First-principles data

HSE06 predicts that PuHfF6 (space group Fm-3m) has a theoretical bandgap energy of 0.61 eV. r²SCAN+rVV10 predicts that C12H25Cl3CuN4 (space group R3) has a saturation magnetic polarisation J_s of 0.031 T.